DFT results

When CH2C* on Si-terminated TaSi2(10-12) is calculated with rev-vdW-DF2 (remark: this method missed its lab check), the reaction energy of formation from gaseous CH4 and gaseous H2 is 1.79 eV.
When cleavage through a sheet of Cr on Al sites in the (111) plane of Al (Fm-3m) (3.63 Cr per nm² or 1 per 4 primitive cells of the plane, neutral cell, cut between atomic planes 2.30 Å apart) is calculated with r2SCAN+rVV10 on r2SCAN geometries (remark: not checked against measurements), the change in the work of rigid separation from the pure host value, per chromium atom is 0.21 eV, the peak cohesive stress in unrelaxed cleavage, approximated by the stress at r2SCAN's peak-stress opening is 15.1 GPa and the peak traction change Δσ_max/σ_max,0 relative to the pure crystal (estimated at the r²SCAN peak opening) is 7.7 %.
When the gas-phase dissociative ionization e⁻ + MoCl5(NHMe) → MoCl5⁺ + NHMe + 2 e⁻ is calculated with r2SCAN-D4//ωB97X-D3(BJ) (remark: not checked against measurements), the E_th (thermochemical, 0 K) is 10.48 eV.
We ran B2GP-PLYP-D3(BJ)//ωB97X-D3(BJ) on the gas-phase ion-pair formation e⁻ + ZnMe(SiCl3) → Zn(SiCl3)⁺ + CH3⁻ + e⁻ (remark: not checked against measurements) and found that its E_th (thermochemical, 0 K) is 10.23 eV.
When Nd-doped polar orthorhombic HfO2 (Pca2₁) with Nd on 18.8% of cation sites and charge-compensating vacancies on 4.69% of O sites (zero external stress, one Hf26Nd6O61 SQS supercell, one domain, index 1 for the long axis and 3 for the polar axis, pointing along P relative to fluorite) is calculated with r²SCAN (remark: not checked against measurements; the polar phase is strongly distorted), the piezoelectric tensor element e33 is -0.73 C m⁻², the piezoelectric tensor element e31 is -1.05 C m⁻², the piezoelectric tensor element e32 is -0.65 C m⁻², the piezoelectric tensor element e15 is 0.09 C m⁻² and the piezoelectric tensor element e24 is 0.40 C m⁻².
We ran r2SCAN ΔSCF on an In atom (neighbours O at 1.99, 2.02, 2.07 and 2.23 Å; nearest metal Zn at 2.97 Å; 2.47 Å from the defect) at an O vacancy (charge +2; the missing O was bonded to 1 In, 1 Ga and 1 Zn; nearest metals Ga at 2.1 Å, Zn at 2.1 Å, In at 2.5 Å, Ga at 3.0 Å and Zn at 3.4 Å) in amorphous InGaZnO4 (remark: not checked against measurements; a learned potential made the glass; without the cell's charged background, about 0.2 eV higher per unit of positive charge) and found that its ΔE_B(In 3d) with respect to the pristine-film In average is 0.25 eV.
When Te_O in alpha-quartz silicon dioxide (P3221, trigonal) (total magnetic moment 1 μB for q = +1 and 0 μB for q = 0) is calculated with HISS (remark: this method missed its lab check), the E(+/0) - E_VBM is 3.51 eV and the E_CBM - E(+/0) is 5.46 eV.
When the gas-phase reaction Ir(Me-amd)(CO)2 → Ir(CO)2 + Me-amd (Me-amd: N,N'-dimethylacetamidinato) is calculated with CCSD(T)//PBE0-D3(BJ) (remark: not checked against measurements; spin-orbit coupling is treated only roughly; the program warned about an electronic state), the bond dissociation energy at 298 K (as an enthalpy) is 442.1 kJ mol⁻¹.